Simulation summary

Calculations on WReON3H2 (Pm, monoclinic) with r2SCAN+rVV10 yield a volumetric mass density of 9.71 g/cm³, a formation energy ΔE_cp relative to the most competing phases of -35 meV atom⁻¹ and an E_coh of 5.54 eV per atom.
Calculations on Pb15PdZr4Ti12O48 (Cm, monoclinic) with r2SCANh yield a volumetric mass density of 7.64 g/cm³.
Calculations on the Cs7SbTe2 (001) surface (P21/m, monoclinic) with HSE06, as a correction to r2SCAN+rVV10 yield a HSE06 ionization potential of the most stable surface of 1.67 eV and a depth of the HSE06 conduction band minimum below the vacuum level of 0.62 eV.
Calculations on the Pd3AsS5 (001) surface (P21/c, monoclinic) with r²SCAN (remark: on (001), S next to Pd, H to As) yield a ΔE‡_diss(H2S*, r²SCAN) of 0.69 eV, a DFT-r2SCAN reaction barrier for H2S dissociation starting from the free molecule and clean surface of 0.52 eV, an adsorption energy ΔE_ads of H2S dissociated into neighboring fragments, calculated with r2SCAN of 0.49 eV and a transition-state (TS) energy for H2S splitting at the r2SCAN level of 0.52 eV.
Calculations on Cs2Ni3C14Te4 (P6/m) with r2SCAN, for its lowest face yield a specific surface energy of 0.05 J/m² and an electron work function of 3.27 eV.
Calculations on Mo4SeS7 (P63mc) with r²SCAN yield a net magnetic moment μ of 0.00 Bohr magnetons per atom.
Calculations on In4AlN5 (I-4, tetragonal) with r²SCAN yield a net magnetic moment μ of 0.00 Bohr magnetons per atom.
With r²SCAN, we obtain for CrPO4 (C2/m) a volumetric mass density of 3.90 g/cm³, a formation energy ΔE_cp relative to the most competing phases of 43 meV atom⁻¹ and an E_coh of 5.42 eV per atom.
Calculations on SrCaBiTaO6 (R3) with r²SCAN yield an E_form of -2.79 eV per atom.
With r²SCAN, we obtain for IrAg27Al4 (Pm-3m) a volumetric mass density of 9.89 g/cm³, a formation energy ΔE_cp relative to the most competing phases of 136 meV atom⁻¹, an E_coh of 3.06 eV per atom and a N(E_F) of 0.31 per eV per atom.
Calculations on NaAlTe2 (Fdd2) with r2SCAN+rVV10 yield a cell volume per atom of 31.4 Å3/atom.
Calculations on AgIrO3 (Pn-3, cubic) with r²SCAN yield a volumetric mass density of 8.98 g/cm³, a formation energy ΔE_cp relative to the most competing phases of 83 meV atom⁻¹, an E_coh of 4.26 eV per atom and a N(E_F) of 0.37 per eV per atom.
With r²SCAN, we obtain for Nb3InC2 (P63/mmc, hexagonal) a shear modulus G of 128 GPa and an elastic modulus of 317 GPa.
With r²SCAN, we obtain for the (110) surface of Bi3GaO6 (Cmc21) an E_vac − E_VBM of 5.56 eV.
Calculations on CsK2Sc9Te12 (C2/m, monoclinic) with r2SCAN+rVV10 yield an E_form of -1.38 eV per atom.
With r²SCAN, we obtain for TiW4C5 (R-3m, rhombohedral) a volumetric mass density of 13.60 g/cm³, a formation energy ΔE_cp relative to the most competing phases of 4 meV atom⁻¹, an E_coh of 7.81 eV per atom and a N(E_F) of 0.11 per eV per atom.